First-principles data

Compound  Symmetry  Case  Method  Remark  Result
on-surface decomposition of Al(CH3CH(CH2)CH3)3Br* to Al(CH3CH(CH2)CH3)2Br* and CH3CH(CH2)CH3* on the Al-terminated D023 ZrAl3(110) slab  -  -  RPBE//rev-vdW-DF2  only an estimate, as no saddle converged  barrier height from the adsorbed reactant to the transition state 0.23 eV
N-Ga3 dangling bond near the polar Al0.25Ga0.75N/Si3N4 interfaces  -  0.9 Å into the Al0.25Ga0.75N from interface 2, the N face, (000-1), of Al0.25Ga0.75N against Si3N4, total charge 0, reaction: N-H → bare N + H on a nearby anion  r²SCAN + harmonic transition-state theory  one path at one site in one model; only H's modes are counted; no tunnelling; not checked against measurements  H/D KIE for the forward step at 125 °C 3.8; H/D KIE for the forward step at 400 °C 2.3; reverse-rate isotope ratio, H over D, at T = 125 °C 3.5; reverse-rate isotope ratio, H over D, at T = 400 °C 2.2
α-Al2O3  R-3c  La on Al's site next to Y on Al's site, charge +2, spin 1, about C1 symmetry, nucleus: Al with 5 O at 1.78 to 2.01 Å, 2.28 Å from the atom with the most spin  PBEsol on HSE06 geometries  -  e²qQ/h of ²⁷Al 7.37 MHz; spin density integrated over the atom's Voronoi cell -0.002 electrons
amorphous mixed oxide of indium, gallium and zinc in the atomic proportions 2:1:3  -  Ga atom (bonded to 4 O; 3.29 Å from the defect) at an O vacancy (charge +2; the missing O was bonded to 1 Ga and 2 Zn; nearest metals Zn at 2.0 Å, Ga at 2.4 Å, Zn at 2.7 Å, Zn at 2.8 Å and Ga at 3.3 Å)  r2SCAN meta-GGA  such values missed their lab check; a learned potential made the glass; includes a lasting rearrangement of the glass  quadrupole interaction constant C_Q of the ⁷¹Ga nucleus 9.3 MHz; asymmetry parameter η of the electric field gradient tensor 0.83
amorphous SiOCN with 11 at.% H (Si40O40N18C10H14 model)  -  reaction Si-C + HCl → Si-Cl + H-C of one molecule with one Si-C bond, scission of one typical 2.02 Å bond, first shell of attacked Si: 2 O + 2 C, of departing C: 4 Si, Si–C–Si angles involving this bond 100°, 110° and 122°  PBE0-D3(BJ) on r²SCAN+rVV10 geometries  barely checked against measurements; the glass is a bond-switching model; other bonds change too; probably about 0.2 eV too low, to judge by coupled cluster on molecules; the highest of 2 saddles  reaction barrier measured from the free molecule and the empty glass 1.63 eV; barrier to reaction from the molecule's energetically most favourable state beside the bond 2.07 eV
aqueous [Cu(H3SiO4)2]⁻  -  linear, singlet, ligand bound by 2 O, protonated at O ×6; ligand, in any protonation state: silicate  B3LYP-D4/C-PCM with 12 explicit outer waters  -  mean coordination bond length ⟨Cu–O_lig⟩ 1.875 Å; number of H-bonds donated by the solute to the outer waters 4; hydrogen-bond number NHB (donor: outer waters, acceptor: solute) 7
4H-SiC  P63mc  Al on Si's site next to vanadium (V, which isn't a vacancy) on Si's site, 4H polytype, charge -1, spin 1/2, on the hexagonal site of Si and the quasi-cubic site of Si, about Cs symmetry, nucleus: C with 2 Si at 1.84 Å, 1 V at 1.92 Å and 1 Al at 2.00 Å, 1.92 Å from the atom with the most spin  r²SCAN on HSE06 geometries  -  spin density integrated over the atom's Voronoi cell -0.024 electrons
S monomer on monolayer WSe2  -  -  HSE06//r²SCAN+rVV10  the same calculation in r2SCAN+rVV10 missed its lab check on barriers; assumes that the spin changes freely along the path  adatom migration barrier for hopping in the most favorable direction 1.201 eV
Ba(C2H7O7P2)(H2O)6⁺ (aq)  -  dodecahedral, singlet, ligand bound by 2 phosphoryl O, protonated at alcohol O and phosphoryl O ×3; ligand, in any protonation state: 1-hydroxyethane-1,1-diphosphonate  ωB97M-V/SMD//B3LYP-D4 with no outer waters  -  Ba IAO atomic charge 1.82 e; net IAO charge of the 1-hydroxyethane-1,1-diphosphonate ligand -0.88 e; average intrinsic atomic orbital (IAO) charge per coordinated water molecule 0.01 e; IAO charge on the most positive H 0.446 e
clean (010) face of orthorhombic NiSi (Pnma, shortest axis b)  -  N atom (bonded to C and W) of intact adsorbed W(NtBu)2(NMe2)2, surface coverage 0.44 nm⁻²  r²SCAN+rVV10  the thin slab distorts; the surface is metastable, as it has a lower form; partly dissociated, with a bond stretched by over 18%  bond distance R(N–C) 1.45 Å; bond distance R(N–W) 1.75 Å; z coordinate relative to the highest non-hydrogen atom of the slab without adsorbate 3.4 Å
aqueous reaction of H3PO4 with SiF3–NHSiH3 (a molecular model of silicon nitride) to cleave the Si–N linkage  -  extra explicit waters: 2, etchant: 1 M, mechanism: associative, path: alternative to the lowest found  r²SCAN-D4/SMD//B3LYP-D4  this method missed its lab check; ωB97M-V's Si-N barriers are far below those from measured etch rates  Gibbs free energy barrier at 25 °C (largest rise from the reactants or any preceding minimum) 42.5 kJ mol⁻¹
Sn on Ga's site with added H near the interface of amorphous Al2O3 on amorphous InGa3Zn2O8  -  0.7 Å into the amorphous InGa3Zn2O8 from interface 1  r2SCAN meta-GGA  one site in one model; its depth differs with its charge; not checked against measurements  hydrogen binding energy (positive when bound, relative to the free atom) for a charge-conserving reaction at q = +1 2.38 eV
gallium phosphide (GaP)  -  missing Ga atom complexed with a N atom occupying a P lattice site, charge -1, spin 1, about C3v symmetry, nucleus: P with 4 Ga at 2.36 to 2.39 Å, 3.93 Å from the atom with the most spin, mean of 6 alike  PBEsol on HSE06 geometries  -  spin density integrated over the atom's Voronoi cell 0.042 electrons
gallium antimonide (GaSb)  -  Sr atom occupying a Ga lattice site, μi = μi(pure element) for every species  HSE06 hybrid DFT  an unsure finite-size correction; not converged with the cell's size; not checked against measurements  energy of formation for net charge +1 with the electron chemical potential at the VBM 1.19 eV
carbon (C)  Fd-3m, cubic  substitutional Ti, charge state -1, 1 unpaired electron, free-carrier scattering neglected, defect concentration 1 × 10²⁰ cm⁻³  r²SCAN + T-matrix and Boltzmann transport  this method missed its lab check on dopants that give free carriers; leaves out scattering by the defect's spin or reorientation; rough, as its electronic state depends on the k-points  LTC at 300 K with the defect modelled solely by its mass difference ΔM 729 W/m·K; κL (300 K, defect IFC perturbation only) 526 W/m·K
clean rutile TiO2(110)  -  ordered monolayer of the thiol C11H25NS (R-SH → RS* + H*, R = 11-aminoundecyl, H* on a surface anion)  BEEF-vdW on rev-vdW-DF2 geometries  not checked against measurements; sensitive to the slab's thickness; a small difference, which magnifies errors; at one density or more, protons moved, so the layer isn't quite the equation's product  ΔE per added molecule (2.61 → 3.49 molecules/nm², ΔE < 0 favorable) -0.7 eV
cluster of 3 Nb atoms on Mo(110)  -  most favorable adsorption geometry found, cluster unreacted with the surface  DFT (PBEsol)  the same calculation in r2SCAN+rVV10 missed its lab check; the program warned about an electronic state  E_bind per atom, free-atom reference (positive = stable) 7.30 eV
hydroxylated monoclinic ZrO2(-111), with 4.5 bridging OH per nm²  -  surface O atom (bonded to 2 Zr, and to Si of the adsorbate; 0.1 Å below the adsorbate-free surface's top heavy atom) beside the adsorbed product of the step O-H* + SiH(NMe2)3 → O-SiH(NMe2)2* + HNMe2, coverage 0.75 per nm²  HSE06 ΔSCF on r²SCAN+rVV10 geometries  its lab check passed, but had no case like this; the product may have lower forms  BE(O 1s) relative to E_vac of the surface prior to adsorption (single-line experimental calibration) 535.22 eV; ΔEB(O 1s) relative to the substrate line 0.59 eV
indium phosphide (InP)  -  O atom occupying a P lattice site complexed with an O atom occupying a P lattice site, charge 0, C2v symmetry, local vibrational mode: the 5th highest of 5, shared by the defect's O and O, in a phonon gap  r2SCAN meta-GGA  -  E_kin(atom)/E_kin(mode) for the other of the two O atoms in the defect 0.44; fraction of the mode's kinetic energy on one of the two O atoms of the defect 0.37; kinetic energy distribution (KED) fraction for the most strongly contributing of 4 In atoms located 2.23 Å from the defect O 0.02; fraction of the mode's kinetic energy on an In atom 2.23 Å from the defect's O (2nd largest fraction among 4 such atoms) 0.02; fraction of the mode's kinetic energy on an In atom 2.23 Å from the defect's O (3rd largest fraction among 4 such atoms) 0.02; 4th largest fractional contribution to the kinetic energy of the mode among the 4 indium atoms 2.23 Å from the defect's oxygen atom 0.02
non-crystalline SiCN hydrogenated to 21 at.% H (cell formula Si46N32C26H28)  -  reaction Si-H + H2 → Si-H + H2 of one molecule with one Si-H bond, for cleavage of one typical Si–H bond of length 1.49 Å, Si center bound to 1 H, 1 N and 2 C, departing H bound to 1 Si  transition-state theory on r²SCAN+rVV10  not checked against measurements; the glass is a bond-switching model; other bonds change too; this glass's gap and easiest reactions may be those of defects; may be several orders of magnitude too high; no tunnelling or back reaction  log10 rate coefficient (s⁻¹, molecule already at the bond, 25 °C) -27.9; log10 of the reaction rate per bond in s⁻¹ at 25 °C, in equilibrium with the gas at 1 bar -36.7
the aqueous cleavage of the Si-O bond of Si(CH3)(OH)2-OSi(OH)3 (a cluster model of a low-k organosilicate) by HF2⁻ with NH4⁺  -  3 further explicit waters, etchant at 1 mol/L, its parts already together, associative path  B3LYP-D4/C-PCM  this method missed its lab check  increase in Gibbs energy at 25 °C across the pair of points setting the barrier in ωB97M-V 48.9 kJ mol⁻¹
a shorted capacitor of polar (Pca21) Hf0.5Zr0.5O2 (001) between Mo(110) electrodes  -  8 cation planes thick, ordered alloy, bcc Mo strained to fit the film, abrupt single-domain model, polarization counted from cubic fluorite, with Pt in place of the metal of the electrode's first plane at its top interface  PBEsol on r²SCAN+rVV10 geometries  not checked against measurements; an electrode reconstructed; such voltages were far off in lab checks, mostly with the wrong sign  V_built-in (top-electrode minus bottom-electrode electron barrier, zero electric displacement) 0.92 V
RuO2(110) clean surface  -  reaction N2H4 → NHNH2* + H* (dissociative adsorption), in-plane supercell area 1.18 nm²  transition-state theory on r²SCAN+rVV10  this method missed its lab check on barriers; r2SCAN+rVV10's magnetism here may be an artefact  log10[k(100 °C)/s⁻¹], starting from the adsorbed state 9.8; log10[k(200 °C)/s⁻¹], starting from the adsorbed state 10.4; log10[k(300 °C)/s⁻¹], starting from the adsorbed state 10.8; log10[k(400 °C)/s⁻¹], starting from the adsorbed state 11.1
reaction Al(CH3)(Cp)* → Al(Cp)* + CH3* on Al/Ru-terminated RuAl(110)  -  -  r²SCAN+rVV10//rev-vdW-DF2  this method puts whole depositions too far uphill; an adsorbate's ring lies on the surface, and has nearly left its metal; the slab's lower magnetic state isn't used  reaction energy relative to isolated adsorbed species, without coadsorbate interactions 0.32 eV
pre-reactive complex for the protonolysis reaction Pt(CH3O)F5 + CH3OH → Pt(CH3O)2F4 + HF in the gas phase  -  total spin 1  PW6B95-D3(BJ)//ωB97X-D3(BJ)  not checked against measurements; a species has a lower, rearranged form; strong spin-orbit coupling is left out  enthalpy minus the summed enthalpies of the isolated reactants, all at 298 K -105.6 kJ mol⁻¹
bare In0.5Ga0.5As(110)  -  surface In atom (bonded to 3 As, and to Cl of the adsorbate; 0.5 Å below the adsorbate-free surface's top heavy atom) beside intact adsorbed HfCl4, coverage 0.69 per nm²  r²SCAN ΔSCF on r²SCAN+rVV10 geometries  its lab check passed, but had no case like this; the alloy is an ordered stand-in; its calibration, in a metal, may not carry over  BE(In 3d5/2) relative to E_vac of the surface prior to adsorption (single-line experimental calibration) 449.28 eV
aqueous acid attack by H3O⁺ on cluster-modeled GaN (Ga(OH)2(H2O)-NH2) with hydrolytic Ga-N bond rupture  -  hydrolytic pathway, 1 M etchant, 3 added explicit waters  PBE0-D3(BJ)/SMD//B3LYP-D4  this method missed its lab check; the metal has fewer neighbors than in many solids, so may react far more easily than its film; the metal may hold too few waters; ωB97M-V's barriers on metals are below measured ones  Gibbs free energy barrier at 25 °C (largest rise from the reactants or any preceding minimum) 56.4 kJ mol⁻¹; log10 of the Eyring rate constant per bond (s⁻¹) at 25 °C and 1 M etchant 2.9
gaseous tetrahydrofuran (THF)  -  C atom (bonded to 2 H, O and C; one of 2 alike), free molecule  CCSD(T) with a fixed core hole on r²SCAN+rVV10 geometries  -  C 1s XPS peak shift in binding energy, referenced to C with 4 bonded H neighbours in CH4 vapour 1.09 eV
zinc oxide (ZnO)  P6_3mc, hexagonal  wurtzite phase, sheared on the (0001) plane in the [1-100] direction under 8 GPa constant confining pressure, remaining stresses relaxed, stress and strain measured from the hydrostatically compressed state  r2SCAN meta-GGA  -  shear component of the Cauchy stress at an imposed shear strain of 21% 5.29 GPa; shear component of the Cauchy stress at an imposed shear strain of 24.5% 5.75 GPa; shear component of the Cauchy stress at an imposed shear strain of 28% 6.06 GPa; shear component of the Cauchy stress at an imposed shear strain of 31.5% 6.09 GPa; shear component of the Cauchy stress at an imposed shear strain of 33.2% 6.00 GPa; shear component of the Cauchy stress at an imposed shear strain of 35% 5.80 GPa
Zn transport along the Σ11 (113)/[1-10] symmetric tilt grain boundary in face-centred cubic Ir  -  -  DFT (PBEsol)  the same calculation in r2SCAN missed its lab check  Ea along [1-10], with any defect formation energy included 2.90 eV; Ea along [33-2], with any defect formation energy included 4.08 eV; activation energy in the easiest direction minus the bulk value -1.53 eV; Qgb,min − Q_bulk + E_seg -1.79 eV
amorphous indium-zinc oxide (1:2 In:Zn)  -  O atom (bonded to 2 In and 2 Zn; to 3 In and 2 Zn without the defect; 3.51 Å from the defect) at an O vacancy (charge +2; the missing O was bonded to 2 In and 2 Zn; nearest metals In at 2.4 Å, In at 2.4 Å, Zn at 2.5 Å, Zn at 2.5 Å and Zn at 2.8 Å)  r2SCAN meta-GGA  such values missed their lab check; a learned potential made the glass; includes a lasting rearrangement of the glass  C_Q (e²qQ/h) of ¹⁷O 2.85 MHz; asymmetry parameter η of the electric field gradient tensor 0.04
hydroxylated (101) face of α-cristobalite SiO2 with 4.9 OH nm⁻² present as single silanols  -  band of the O-H stretch of weakly hydrogen-bonded OH bonded to Si (the higher in wavenumber of 2 such; 2 modes per cell) at the reacting site before the step O-SiMe3* + SiCl4 → O-SiCl3* + SiMe3Cl (earlier: SiMe3(NMe2) binds at O-H and loses NMe2 as HNMe2), 1.6 nm² per periodic cell  r²SCAN+rVV10  such values missed their lab check in r2SCAN+rVV10  minimum harmonic wavenumber among the band's modes 3742 cm⁻¹; harmonic wavenumber of the highest mode in the band 3760 cm⁻¹